HSE06 gives Cd3SbCl3 (Pm) (carriers: both) a hole Fermi surface complexity factor (HSE06) of 3.9, an assured hole Fermi surface complexity factor (HSE06) of 3.9, a minimum vertical separation between the two highest valence bands near the VBM (HSE06) of 0.85 eV and a larger of the average electron and hole effective masses in HSE06 of 0.356 m₀.

HSE06 gives MgBeTe2 (I-42d) a hole Fermi surface complexity factor (HSE06) of 1.1, a minimum effective mass of holes over all directions at the HSE06 level of 0.58 m₀, a mh* in the heaviest direction (HSE06) of 0.65 m₀, a minimum vertical separation between the two highest valence bands near the VBM (HSE06) of 0.01 eV, an assured hole Fermi surface complexity factor (HSE06) of 1.1 and an assured hole DOS mass mdh calculated with the HSE06 hybrid functional of 0.68 m₀.

HSE06 predicts that KScS2 (R-3m) has a hole Fermi surface complexity factor (HSE06) of 1.3, a minimum effective mass of holes over all directions at the HSE06 level of 0.53 m₀, a mh* in the heaviest direction (HSE06) of 4.24 m₀, a minimum vertical separation between the two highest valence bands near the VBM (HSE06) of 0.07 eV, an assured hole Fermi surface complexity factor (HSE06) of 1.3 and an assured hole DOS mass mdh calculated with the HSE06 hybrid functional of 0.92 m₀.

HSE06 gives AgZnGaS3 (Cm) a hole Fermi surface complexity factor (HSE06) of 3.5, a minimum effective mass of holes over all directions at the HSE06 level of 0.39 m₀, a mh* in the heaviest direction (HSE06) of 10.82 m₀, a minimum vertical separation between the two highest valence bands near the VBM (HSE06) of 0.52 eV, an assured hole Fermi surface complexity factor (HSE06) of 3.0 and an assured hole DOS mass mdh calculated with the HSE06 hybrid functional of 2.00 m₀.

HSE06 gives ZrSnO3 (R-3) a hole Fermi surface complexity factor (HSE06) of 1.0, a minimum effective mass of holes over all directions at the HSE06 level of 0.57 m₀, a mh* in the heaviest direction (HSE06) of 0.64 m₀, a minimum vertical separation between the two highest valence bands near the VBM (HSE06) of 2.18 eV, an assured hole Fermi surface complexity factor (HSE06) of 1.0 and an assured hole DOS mass mdh calculated with the HSE06 hybrid functional of 0.57 m₀.

HSE06 gives Sr3Ga2As4 (C2/c) a hole Fermi surface complexity factor (HSE06) of 1.2, a minimum effective mass of holes over all directions at the HSE06 level of 0.16 m₀, a mh* in the heaviest direction (HSE06) of 0.60 m₀, a minimum vertical separation between the two highest valence bands near the VBM (HSE06) of 0.35 eV, an assured hole Fermi surface complexity factor (HSE06) of 1.2 and an assured hole DOS mass mdh calculated with the HSE06 hybrid functional of 0.35 m₀.

HSE06 predicts that Cu6GeWS8 (F-43m) has a hole Fermi surface complexity factor (HSE06) of 4.2, a minimum effective mass of holes over all directions at the HSE06 level of 1.21 m₀, a mh* in the heaviest direction (HSE06) of 1.21 m₀, a minimum vertical separation between the two highest valence bands near the VBM (HSE06) of 0.02 eV, an assured hole Fermi surface complexity factor (HSE06) of 4.2 and an assured hole DOS mass mdh calculated with the HSE06 hybrid functional of 3.14 m₀.

HSE06 predicts that CuInSeS (I212121) has a hole Fermi surface complexity factor (HSE06) of 1.4, a minimum effective mass of holes over all directions at the HSE06 level of 0.89 m₀, a mh* in the heaviest direction (HSE06) of 0.90 m₀, a minimum vertical separation between the two highest valence bands near the VBM (HSE06) of 0.01 eV, an assured hole Fermi surface complexity factor (HSE06) of 1.4 and an assured hole DOS mass mdh calculated with the HSE06 hybrid functional of 1.09 m₀.

HSE06 gives rock-salt SrTe a hole Fermi surface complexity factor (HSE06) of 1.8, a minimum effective mass of holes over all directions at the HSE06 level of 0.52 m₀, a mh* in the heaviest direction (HSE06) of 0.52 m₀, a minimum vertical separation between the two highest valence bands near the VBM (HSE06) of 0.00 eV, an assured hole Fermi surface complexity factor (HSE06) of 1.8 and an assured hole DOS mass mdh calculated with the HSE06 hybrid functional of 0.76 m₀.

HSE06 gives CuPt-ordered GaAlAs2 a hole Fermi surface complexity factor (HSE06) of 1.4, a minimum effective mass of holes over all directions at the HSE06 level of 0.43 m₀, a mh* in the heaviest direction (HSE06) of 0.57 m₀, a minimum vertical separation between the two highest valence bands near the VBM (HSE06) of 0.02 eV, an assured hole Fermi surface complexity factor (HSE06) of 1.4 and an assured hole DOS mass mdh calculated with the HSE06 hybrid functional of 0.59 m₀.

HSE06 predicts that TiSn2O4 (P4_2/mbc) has a hole Fermi surface complexity factor (HSE06) of 3.4, a minimum effective mass of holes over all directions at the HSE06 level of 1.26 m₀, a mh* in the heaviest direction (HSE06) of 1.52 m₀, a minimum vertical separation between the two highest valence bands near the VBM (HSE06) of 0.00 eV, an assured hole Fermi surface complexity factor (HSE06) of 3.4 and an assured hole DOS mass mdh calculated with the HSE06 hybrid functional of 3.03 m₀.

HSE06 gives Tl2SnSb2S6 (P-3) a hole Fermi surface complexity factor (HSE06) of 8.2, a minimum effective mass of holes over all directions at the HSE06 level of 1.19 m₀, a mh* in the heaviest direction (HSE06) of 3.22 m₀, a minimum vertical separation between the two highest valence bands near the VBM (HSE06) of 0.00 eV, an assured hole Fermi surface complexity factor (HSE06) of 5.2 and an assured hole DOS mass mdh calculated with the HSE06 hybrid functional of 3.17 m₀.

HSE06 predicts that BiSbTeSe2 (R3m) has a hole Fermi surface complexity factor (HSE06) of 7.6, a minimum effective mass of holes over all directions at the HSE06 level of 0.13 m₀, a mh* in the heaviest direction (HSE06) of 0.29 m₀, a minimum vertical separation between the two highest valence bands near the VBM (HSE06) of 0.48 eV, an assured hole Fermi surface complexity factor (HSE06) of 5.4 and an assured hole DOS mass mdh calculated with the HSE06 hybrid functional of 0.50 m₀.

HSE06 gives AgAlSeS (Cc) a hole Fermi surface complexity factor (HSE06) of 1.8, a minimum effective mass of holes over all directions at the HSE06 level of 0.67 m₀, a mh* in the heaviest direction (HSE06) of 2.25 m₀, a minimum vertical separation between the two highest valence bands near the VBM (HSE06) of 0.26 eV, an assured hole Fermi surface complexity factor (HSE06) of 1.4 and an assured hole DOS mass mdh calculated with the HSE06 hybrid functional of 1.26 m₀.

HSE06 gives AgIn2AsS2 (I-4m2) a hole Fermi surface complexity factor (HSE06) of 1.0, a minimum effective mass of holes over all directions at the HSE06 level of 0.60 m₀, a mh* in the heaviest direction (HSE06) of 0.86 m₀, a minimum vertical separation between the two highest valence bands near the VBM (HSE06) of 0.04 eV, an assured hole Fermi surface complexity factor (HSE06) of 1.0 and an assured hole DOS mass mdh calculated with the HSE06 hybrid functional of 0.68 m₀.

HSE06 predicts that PbZrO3 (Amm2) has a hole Fermi surface complexity factor (HSE06) of 1.1, a minimum effective mass of holes over all directions at the HSE06 level of 0.38 m₀, a mh* in the heaviest direction (HSE06) of 1.02 m₀, a minimum vertical separation between the two highest valence bands near the VBM (HSE06) of 1.05 eV, an assured hole Fermi surface complexity factor (HSE06) of 1.1 and an assured hole DOS mass mdh calculated with the HSE06 hybrid functional of 0.67 m₀.

HSE06 gives InGaS3 (P6_1) a hole Fermi surface complexity factor (HSE06) of 2.5, a minimum effective mass of holes over all directions at the HSE06 level of 1.86 m₀, a mh* in the heaviest direction (HSE06) of 4.65 m₀, a minimum vertical separation between the two highest valence bands near the VBM (HSE06) of 0.01 eV, an assured hole Fermi surface complexity factor (HSE06) of 2.4 and an assured hole DOS mass mdh calculated with the HSE06 hybrid functional of 5.01 m₀.